Task: estimate the HSE06 on r²SCAN geometries result for interstitial sodium at the 30° Shockley partial with an silicon core in SiC (silicon carbide) (F$\bar{4}$3m, no. 216) (Burgers vector 1/6⟨112⟩, line along ⟨110⟩, glide plane (111), core structure: glide set, with its core atoms paired along the line, one defect per 12.3 Å of line) (remark: the same calculation in r2SCAN missed its lab check in Si).
Answer: dislocation binding energy of the defect with charge +1, positive if attractive 3.91 eV

Task: estimate the r2SCAN result for interstitial Zn at the As core of the perfect 60° dislocation in GaAs (F-43m) (Burgers vector 1/2⟨110⟩, line along ⟨110⟩, glide plane (111), core structure: glide set, with a 5/7 ring and a single period, one defect per 16.0 Å of line) (remark: this method missed its lab check in Si; the core shifts or is rebuilt, so it depends on the defects' spacing).
Answer: E$_{b}$ to the dislocation (E$_{b}$ > 0 attractive), E$_{F}$ − E$_{VBM}$ = 0.16 eV 1.69 eV and E$_{b}$ to the dislocation (E$_{b}$ > 0 attractive), E$_{F}$ − E$_{VBM}$ = 0.72 eV 2.19 eV

Q: What does HSE06 on r²SCAN geometries give for substitutional Ca on the Ga site at a pure-edge threading dislocation (b = a) in GaN (gallium nitride) (P6$_{3}$mc, no. 186) (Burgers vector 1/3⟨11-20⟩, line along [0001], glide plane (1-100), core structure: 8 ring, one defect per 10.4 Å of line) (remark: the same calculation in r2SCAN missed its lab check in Si; the clean core has a lower form, which was corrected for; the core shifts or is rebuilt, so it depends on the defects' spacing)?
A: The E$_{b}$ to the dislocation (E$_{b}$ > 0 attractive), E$_{F}$ − E$_{VBM}$ = 0.65 eV is 3.56 eV and the E$_{b}$ to the dislocation (E$_{b}$ > 0 attractive), E$_{F}$ − E$_{VBM}$ = 2.84 eV is 3.07 eV.

Q: What does HSE06 on r²SCAN geometries give for Pd on an interstitial site at the 90° Lomer dislocation in Si (silicon) (Fd$\bar{3}$m, no. 227) (Burgers vector 1/2⟨110⟩, line along ⟨110⟩, glide plane (001), core structure: 5/7 ring, one defect per 15.4 Å of line) (remark: the same calculation in r2SCAN missed its lab check; the crystal between the cell's cores is strongly sheared)?
A: The E$_{b}$ to the dislocation (E$_{b}$ > 0 attractive), E$_{F}$ − E$_{VBM}$ = 0.23 eV is 0.92 eV and the E$_{b}$ to the dislocation (E$_{b}$ > 0 attractive), E$_{F}$ − E$_{VBM}$ = 0.93 eV is 0.92 eV.

Q: What does dielectric-dependent r²SCAN hybrid on r²SCAN geometries give for As on Ga's site at the perfect screw dislocation in GaP (F-43m) (Burgers vector 1/2⟨110⟩, line along ⟨110⟩, core structure: glide set, reconstructed with a double period, one defect per 15.4 Å of line) (remark: the same calculation in r2SCAN missed its lab check in Si)?
A: The binding energy to the dislocation (positive = attractive) for a mid-gap Fermi level, charge state 0 at the core and +1 in the bulk is 1.53 eV.

Task: estimate the HSE06 on r²SCAN geometries result for interstitial fluorine at the 90° Shockley partial with an phosphorus core in InP (indium phosphide) (F$\bar{4}$3m, no. 216) (Burgers vector 1/6⟨112⟩, line along ⟨110⟩, glide plane (111), core structure: glide set, with the double-period reconstruction, one defect per 16.7 Å of line) (remark: the same calculation in r2SCAN missed its lab check in Si; includes the potential of a charged line, which depends on the cell).
Answer: E$_{b}$ to the dislocation (E$_{b}$ > 0 attractive), E$_{F}$ − E$_{VBM}$ = 0.55 eV 0.85 eV and E$_{b}$ to the dislocation (E$_{b}$ > 0 attractive), E$_{F}$ − E$_{VBM}$ = 1.35 eV 0.85 eV

Q: What does dielectric-dependent r²SCAN hybrid on r²SCAN geometries give for interstitial copper at the 30° Shockley partial with an arsenic core in AlAs (aluminum arsenide) (F$\bar{4}$3m, no. 216) (Burgers vector 1/6⟨112⟩, line along ⟨110⟩, glide plane (111), core structure: glide set, with its core atoms paired along the line, one defect per 16.1 Å of line) (remark: the same calculation in r2SCAN missed its lab check in Si; includes the potential of a charged line, which depends on the cell)?
A: The binding energy to the dislocation (positive = attractive) for a mid-gap Fermi level, charge state -1 at the core and +1 in the bulk is 1.27 eV.